rhombohedral GaCe6S12 (space group #148) by r2SCAN+rVV10 (remark: the magnetic order is undecided) -> magnetization M 0.16 Bohr magnetons per atom